Q: What does PBEsol ΔSCF on r2SCAN+rVV10 geometries give for a Ti atom (in Cl3Ti; bonded to 3 Cl, and to 2 O of the surface) of the adsorbed product of the step TiCl3* → TiCl2* + Cl* (earlier: TiCl4 dissociates at its bond to Cl) on clean monoclinic ZrO2(-111) surface (at a coverage of 0.75/nm²) (remark: its lab check passed, but had no case like this; its calibration, in a metal, may not carry over; the product may have lower forms; less sure, as electrons probably drifted into a level that the hole pulls down; less sure for a transition metal in a compound)?
A: The core-level Ti 2p3/2 binding energy (from the vacuum level of the adsorbate-free surface, calibrated to one measured line) is 462.45 eV.

Task: estimate the r2SCAN ΔSCF on r2SCAN+rVV10 geometries result for a surface Ti atom (bonded to H and 9 Ti; 0.1 Å below the adsorbate-free surface's top heavy atom) beside reacted iPrOH (split into C3H7O (on Ti) and H (on Ti)) on bare Ti(0001) surface (at a coverage of 0.84/nm²) (remark: its lab check passed, but had no case like this; other products may be lower).
Answer: core-level Ti 2p3/2 binding energy (from the Fermi level, calibrated to one measured line) 453.60 eV, core-level Ti 2p3/2 binding-energy shift (relative to the substrate's own line) -0.13 eV, initial-state part of the Ti 2p3/2 shift (relative to the substrate's own line) -0.04 eV and final-state (screening) part of the Ti 2p3/2 shift (relative to the substrate's own line) -0.09 eV

Q: What does PBEsol ΔSCF on r2SCAN+rVV10 geometries give for a Ti atom (in Cl3Ti; bonded to 3 Cl, and to 3 O of the surface) of the adsorbed product of the step O-H* + TiCl4 → O-TiCl3* + HCl on hydroxylated (010) surface of β-Ga2O3 with OH densities of 5.8 nm⁻² (terminal) and 5.8 nm⁻² (bridging) (at a coverage of 0.73/nm²) (remark: its lab check passed, but had no case like this; its calibration, in a metal, may not carry over; the product may have lower forms; less sure, as electrons probably drifted into a level that the hole pulls down; less sure for a transition metal in a compound)?
A: The core-level Ti 2p3/2 binding energy (from the vacuum level of the adsorbate-free surface, calibrated to one measured line) is 462.87 eV.

Q: What does LAK ΔSCF on r2SCAN geometries give for a Ti atom (bonded to 5 N at 2.07 to 2.12 Å and 1 O at 2.08 Å; bonded to the added O; 2.2 Å into the electrode from the electrode's outer plane against the amorphous HfO2) at O on N's site (in the electrode's outer plane against the amorphous HfO2) in a stack of TiN(001)/a-HfO2/a-SiO2/TiN(001) with 1.7 nm⁻² of excess O (remark: atoms' shifts narrowly missed their lab check; one small model of the interface; the stack has a lower, rebuilt form)?
A: The core-level Ti 2p3/2 binding energy (from the Fermi level, calibrated to one measured line) is 454.98 eV and the core-level Ti 2p binding-energy shift (relative to the mean line inside the electrode without the defect) is -0.02 eV.

Task: estimate the RPBE ΔSCF on r2SCAN+rVV10 geometries result for a surface Ti atom (bonded to H and 5 N; level with the adsorbate-free surface's top heavy atom) beside the adsorbed product of the step H2O → OH* + H* (H2O dissociates at a bond to H) on bare, unpassivated (100) TiN (at a coverage of 0.86/nm²) (remark: its lab check passed, but had no case like this; its calibration, in a metal, may not carry over; the product may have lower forms).
Answer: core-level Ti 2p3/2 binding energy (from the Fermi level, calibrated to one measured line) 454.91 eV

Q: What does r2SCAN ΔSCF on r2SCAN+rVV10 geometries give for a surface Ti atom (bonded to 5 O, and to O of the adsorbate; 0.7 Å below the adsorbate-free surface's top heavy atom) beside intact adsorbed EtOH on bare, unpassivated (101) surface of the anatase polymorph of TiO2 (at a coverage of 0.86/nm²) (remark: its calibration, in a metal, may not carry over; less sure for a transition metal in a compound)?
A: The core-level Ti 2p3/2 binding energy (from the vacuum level of the adsorbate-free surface, calibrated to one measured line) is 463.44 eV.

Task: estimate the RPBE ΔSCF on r2SCAN+rVV10 geometries result for a surface Ti atom (bonded to 8 Si, and to Si of the adsorbate; level with the adsorbate-free surface's top heavy atom; one of 2 alike) beside reacted SiCl2 (split into Si (on Si and Ti) and 2 × Cl (on Ti)) on clean C54-TiSi2(001) (at a coverage of 0.64/nm²) (remark: its lab check passed, but had no case like this; the thin slab distorts; the surface is metastable, as it has a lower form; its calibration, in a metal, may not carry over; other products may be lower).
Answer: core-level Ti 2p3/2 binding energy (from the Fermi level, calibrated to one measured line) 453.89 eV

Task: estimate the PBEsol ΔSCF on r2SCAN geometries result for a Ti atom (bonded to 1 H at 1.74 Å and 6 N at 2.13 to 2.19 Å; bonded to the added H; 2.2 Å into the electrode from the electrode's outer plane) at interstitial H (3.2 Å into the electrode from the electrode's outer plane) in a stack of metal-insulator-metal stack (amorphous SiO2, TiN(001) electrodes, O excess of 1.7 atoms/nm²) (remark: atoms' shifts narrowly missed their lab check; one small model of the interface).
Answer: core-level Ti 2p3/2 binding energy (from the Fermi level, calibrated to one measured line) 455.36 eV, core-level Ti 2p binding-energy shift (relative to the mean line inside the electrode without the defect) -0.19 eV, initial-state part of the Ti 2p shift (relative to the mean line inside the electrode without the defect) -0.17 eV and final-state (screening) part of the Ti 2p shift (relative to the mean line inside the electrode without the defect) -0.02 eV

Task: estimate the r2SCAN ΔSCF on HSE06 geometries result for an added Ti atom (bonded to 5 O at 1.74 to 2.08 Å; 2.3 Å into the amorphous In3GaZn2O8 from the interface) at Ti on In's site with added H (charge +2; 1.9 Å into the amorphous In3GaZn2O8 from the interface) in a stack of a-Al2O3 on a-In3GaZn2O8 (remark: atoms' shifts narrowly missed their lab check; one small model of the interface; a final state kept from drawing electrons into an empty level).
Answer: core-level Ti 2p3/2 binding energy (from the valence band maximum of amorphous In3GaZn2O8, calibrated to one measured line) 456.62 eV